{"compound": "non-crystalline GeSe2", "system": "one H2 molecule, bottleneck of one cell, d(center–nearest atom) = 2.29 Å in the unperturbed host, guest–host d_min = 2.49 Å for H···Se", "method": "rev-vdW-DF2 on r2SCAN+rVV10 geometries", "remark": "not checked against measurements; a learned potential made the glass", "permeation barrier (highest point on the lowest-barrier path through the glass, relative to the free gas) [eV]": 0.36, "diffusion activation energy ED (maximum along the most favourable pathway through the glass, measured from the most stable site) [eV]": 0.49}
{"compound": "non-crystalline MgSiO3", "system": "one N2 molecule, bottleneck of one cell, d(center–nearest atom) = 1.22 Å in the unperturbed host, guest–host d_min = 2.15 Å for N···Mg", "method": "r2SCAN on r2SCAN+rVV10 geometries", "remark": "not checked against measurements; a learned potential made the glass; bonds of the glass change; counted from a lower form of the glass", "permeation barrier (highest point on the lowest-barrier path through the glass, relative to the free gas) [eV]": 3.22, "diffusion activation energy ED (maximum along the most favourable pathway through the glass, measured from the most stable site) [eV]": 3.21}
{"compound": "non-crystalline Na2Si2O5", "system": "one H2 molecule, at one cell's bottleneck, in a ring of 2 Na, 4 Si and 6 O atoms, centred 2.25 Å from the nearest atom of the undisturbed glass, closest contact H to O 2.10 Å", "method": "PBE0-D3(BJ) on r2SCAN+rVV10 geometries", "remark": "not checked against measurements; a learned potential made the glass; one of the path's saddles is unconfirmed, so the barrier may be too low", "permeation barrier (highest point on the lowest-barrier path through the glass, relative to the free gas) [eV]": 0.36, "diffusion activation energy ED (maximum along the most favourable pathway through the glass, measured from the most stable site) [eV]": 0.58}
{"compound": "non-crystalline Sc2O3", "system": "one He atom, at one cell's bottleneck, in a ring of 3 Sc and 3 O atoms, centred 1.82 Å from the nearest atom of the undisturbed glass, closest contact He to Sc 1.92 Å", "method": "rev-vdW-DF2 on r2SCAN+rVV10 geometries", "remark": "not checked against measurements; a learned potential made the glass", "permeation barrier (highest point on the lowest-barrier path through the glass, relative to the free gas) [eV]": 1.76, "diffusion activation energy ED (maximum along the most favourable pathway through the glass, measured from the most stable site) [eV]": 1.48}
{"compound": "amorphous As2Se3", "system": "one HF molecule, at one cell's bottleneck, centred 2.24 Å from the nearest atom of the undisturbed glass, closest contact H to Se 2.04 Å", "method": "rev-vdW-DF2 on r2SCAN+rVV10 geometries", "remark": "not checked against measurements; a learned potential made the glass; a lower path may be missing", "permeation barrier (highest point on the lowest-barrier path through the glass, relative to the free gas) [eV]": 0.26, "diffusion activation energy ED (maximum along the most favourable pathway through the glass, measured from the most stable site) [eV]": 0.74}
{"compound": "BSG dielectric containing four boron atoms per 15 silicon atoms (represented by Si30B8O72)", "system": "one CO2 molecule, at one cell's bottleneck, in a ring of 7 Si, 3 B and 10 O atoms, centred 2.44 Å from the nearest atom of the undisturbed glass, closest contact C to O 2.69 Å", "method": "r2SCAN+rVV10", "remark": "not checked against measurements; the glass is a bond-switching model", "permeation barrier (highest point on the lowest-barrier path through the glass, relative to the free gas) [eV]": 0.12, "diffusion activation energy ED (maximum along the most favourable pathway through the glass, measured from the most stable site) [eV]": 0.57, "permeation-barrier zero-point correction ΔE_ZPE [eV]": 0.03}
{"compound": "amorphous InGaZnO4", "system": "one Ar atom, at one cell's bottleneck, in a ring of 3 Ga, 2 In and 5 O atoms, centred 1.79 Å from the nearest atom of the undisturbed glass, closest contact Ar to O 2.47 Å", "method": "rev-vdW-DF2 on r2SCAN+rVV10 geometries", "remark": "not checked against measurements; a learned potential made the glass; bonds of the glass change; a lower path may be missing", "permeation barrier (highest point on the lowest-barrier path through the glass, relative to the free gas) [eV]": 4.54, "diffusion activation energy ED (maximum along the most favourable pathway through the glass, measured from the most stable site) [eV]": 3.94}